| Formula | Symmetry | System | Functional | Result |
|---|---|---|---|---|
| LiZrIrSi | F-43m | - | vdW-DF-C09 | computed smallest direct gap 2.036 eV |
| Cs2NaLiZn2Se4 | C222 | - | GW (G0W0@PBEsol) | computed smallest direct gap 2.905 eV |
| NaLi2As | R3m | - | HSE06 | computed smallest direct gap 0.951 eV |
| Mg2ZnO3 | P-6m2 | - | M06 | computed smallest direct gap 4.956 eV |
| InAlBAs3 | Cm | - | GW (G0W0@PBEsol) | computed smallest direct gap 1.097 eV |
| Sr3Ag2Mg2P4 | P-3m1 | - | r²SCAN+rVV10 | computed smallest direct gap 0.977 eV |
| LiRhF4 | Cmmm | uniaxial ε_[010] = +2.4%, ε⊥ = 0 | HSE06 | computed smallest direct gap 3.974 eV; energy relative to the unstrained cell 0.589 meV/atom; uniaxial stress, positive in tension 0.601 GPa |
| Hg5ZnS5Te | Cm | same cell size and shape as Pb5ZnS5Te | HSE06 | computed smallest direct gap 0.724 eV |
| Be2Zn3S4Se | I-4m2 | strained +3.6% in shear between [100] and [001] | HSE06 | computed smallest direct gap 3.853 eV |
| CdMg3ZnS2Te3 | Cm | - | PBEsol+D3 | computed smallest direct gap 1.378 eV |
| Pb3SnS4 | C2/m | - | HSE06 | computed smallest direct gap 0.600 eV |
| MgS | R3m | - | LDA | computed smallest direct gap 3.360 eV |